First-principles data

AgCuS (space group Cmcm), -3.6% biaxial strain in the (010) plane by DFT (PBE) (remark: without LO-TO splitting) -> highest zone-center phonon frequency 299 cm⁻¹
trigonal InGa₃Se₃S (space group P3m1, no. 156), at 2 GPa by LDA+SOC -> mean electron effective mass 0.09 electron masses
tetragonal Cs₂PbSnCl₆ (space group P4/m, no. 83), -2% uniaxial strain along [110] by PET-OMAD-S+D3(BJ) (machine-learned potential) -> energy relative to the unstrained cell 1.513 meV/atom, uniaxial stress, positive in tension -0.744 GPa
trigonal CoRuNiSi₆ (space group P3m1, no. 156) by DFT (PBEsol) -> volume 13.4 Å³ per atom